DFT results

According to PET-OMat-S (machine-learned potential), boron incorporated on the silicon sublattice (B_Si) in GeSiS4 in I-4, #82 (1 in 5) has a ΔE_sub of 1.50 eV.